Formula & Symmetry & Case & Theory & Remark & Surface energy σ [J/m2] & measured \\
\hline
CaAl2Si2 & P-3m1 & (11-20) surface, 6.2 Å film & LDA & doubtful: it includes the strain energy of another functional's geometry & 1.12 & - \\
pyrite-type HAlO$_{2}$(001) surface & - & thickness t = 4.8 Å & MACE-MPA-0 (machine-learned potential) & - & 0.29 & HAlO2 (boehmite, Cmcm): mean surface energy 0.5 J/m² \\
CoAl$_{4}$(10-11) surface & #166 & thickness t = 4.9 Å & PBE & - & 1.12 & - \\
full-Heusler TiFe$_{2}$Sn(110) surface & - & thickness t = 6.3 Å & PBEsol & - & 2.23 & - \\
rutile-type silicon dioxide(100) surface & - & thickness t = 10.5 Å & PBE & doubtful: it includes the strain energy of another functional's geometry & 0.97 & SiO2 (amorphous): mean surface energy 0.259 J/m² (296 K, surface in air, HF solution calorimetry) \\
Hf2TiC3 & I4/mmm & (001) surface, 13.5 Å film & SevenNet-0 (machine-learned potential) & - & 1.68 & - \\
Fe2CoPt & Immm & (010) surface, 8.5 Å film & r2SCAN & doubtful: it includes the strain energy of another functional's geometry & 2.15 & - \\
hexagonal close-packed yttrium(11-20) surface & - & thickness t = 7.2 Å & rev-vdW-DF2 & doubtful: it includes the strain energy of another functional's geometry & 1.13 & - \\
zirconium(IV) sulfide (ZrS$_{2}$) & #29 & (100) face, thickness t = 6.4 Å & MACE-MPA-0+D3(BJ) (machine-learned potential) & - & 1.27 & - \\
beta-brass (CuZn) & Pm-3m & (110) surface, 10.5 Å film & PBE & - & 1.11 & - \\
cubic K2PtBr6 & Fm-3m & (111) surface, 18.3 Å film & SCAN & doubtful: it includes the strain energy of another functional's geometry & 0.08 & - \\
CdO & Fm-3m & (001) surface, 18.8 Å film & r2SCAN & - & 0.77 & CdO (Fm-3m): mean surface energy 0.5 J/m² (rough surface enthalpy from heat of dissolution of powder, heat of solution calorimetry) \\